Computed values

Q: What does PET-MAD-S 1.6 (machine-learned potential) give for I substituting for Te (next to 3 Ga) in a sheet of In2Ga4Te3S3 (1 in 9)?
A: The substitution energy E_sub is 0.50 eV.